crystal; symmetry; theory; result
SrMn2Pt3; P6/mmm; r²SCAN; "Re ε_r at 633 nm wavelength -3.2; ε″(633 nm) 23"
AlNi2Er2; Immm, No. 71; r²SCAN; "spectral extent of optical hyperbolicity 0.00 eV; interband ε_2 averaged over 800–2500 nm 37"
Co2TiSc; Fm-3m, No. 225; r²SCAN; formation energy from the elements -0.34 eV atom⁻¹
PuAg3Cl6; R-3, No. 148; r2SCAN+U; Pu local moment 4.73 μ_B
Ba3PTe; P21/m, No. 11; HSE; calculated band gap E_g 0.00 eV
In3Au8Ag2; C2/m, No. 12; r²SCAN; "bare intraband plasma frequency ħω_p 6.86 eV; minimum unscreened plasma energy over polarizations 6.29 eV; plasmonic figure of merit −ε′/ε″ at 633 nm 1.5; solar absorptance of an opaque sample 21 %; T_lum (film thickness 10 nm) 32 %; spectral extent of optical hyperbolicity 0.00 eV"
SnInMgSc; Pmmm, No. 47; r²SCAN; "CIELAB lightness L* 83; a* 0.00; CIE 1976 b* coordinate 6; chroma C* 6"
Co2SeO3F2; Pnma, No. 62; r2SCAN+U; "2p-projected electron count per F site in the occupied bands 5.7; band center ε_2p − E_VBM of occupied F states -4.17 eV"